Calculated properties

* amorphous InGaZnO4 of low density (5.53 g/cm³), O atom (neighbours Zn at 2.03 Å (which has 4 O), In at 2.07 Å (5 O), In at 2.12 Å (5 O), In at 2.42 Å (4 O); 4.47 Å from the defect) at an O vacancy holding one H (charge 0; as H on metal; the missing O was bonded to 1 In, 1 Ga and 1 Zn; nearest metals Ga at 1.7 Å, Zn at 2.2 Å, In at 2.6 Å, Zn at 3.1 Å and Zn at 3.5 Å): LAK on r²SCAN geometries (remark: a learned potential made the glass; this form is never the stable one in HSE06) s-projected atomic spin population (PAW sphere) 0.010 electrons, atomic p spin population (PAW sphere) 0.063 electrons
* amorphous In-Ga-Zn oxide (In:Ga:Zn = 2:3:1), Ga atom (neighbours O at 1.80, 1.85 and 1.93 Å; nearest metal In at 2.99 Å; 1.68 Å from the defect) with the most spin in its sphere at an O vacancy with one H 2.3 Å away (charge 0; as H on metal; the missing O was bonded to 2 In and 1 Ga; the metals nearest to the vacant site are Ga at 1.7 Å, In at 1.8 Å, In at 2.5 Å, Ga at 2.9 Å and Zn at 3.1 Å): r2SCAN (remark: a learned potential made the glass; this form is never the stable one in HSE06) s-projected atomic spin population (PAW sphere) 0.046 electrons, atomic p spin population (PAW sphere) 0.062 electrons, atomic d spin population ρ_d within the PAW radius 0.009 electrons